DFT results

With PBEsol, we obtain for a 2D sheet of In₃GaSe₃S (remark: doubtful) an E_vac − E_CBM of 4.26 eV.
With HSE06, we obtain for orthorhombic Al₅P₂Sb₃ (100) (No. 44) (6.2 Å film) an E_vac − E_CBM of 4.83 eV.
Calculations on monoclinic SrGaTaO₅ (110) (No. 15) (10.4 Å film) with WC yield an E_vac − E_CBM of 2.06 eV.
With PBEsol, we obtain for the (0001) surface of In2Te (P-3m1) (5.5 Å film) an E_vac − E_CBM of 3.71 eV.
Calculations on orthorhombic Cd₄S₃Se (010) (No. 31) (14.4 Å film) with HSE06 yield an E_vac − E_CBM of 4.24 eV.
With MS0, we obtain for rhombohedral BaSrPBr (112̄0) (No. 160) (6.8 Å film) an E_vac − E_CBM of 1.95 eV.
With r²SCAN, we obtain for the (11-20) surface of RbGaPH (P3m1) (3.9 Å film) an E_vac − E_CBM of 1.24 eV.
With HSE12s, we obtain for tetragonal NaLaTiO₄ (100) (No. 129) (9.4 Å film) an E_vac − E_CBM of 1.28 eV.